Simulation summary

monoclinic HfO2 [P21/c], Ir on Hf's site, net spin 1 μB at charge -4 and 0 μB at charge -5, in a metastable form at charge -5
functional: r2SCAN meta-GGA
remark: one charge is never the lowest (negative U); an unsure charge correction; the host also self-traps holes; such barriers missed their lab check, and real ones can be far lower
E$_b$ (Marcus), hole capture, q = -5: 2.22 eV

diamond cubic Si [Fd-3m], Pt on Si's site next to Zn on Si's site, net spin 0 μB at charge 0 and 1 μB at charge -1
functional: HSE06 hybrid DFT
remark: other motions may carry the capture; such barriers missed their lab check, and real ones can be far lower
E$_b$ (Marcus), hole capture, q = -1: 1.05 eV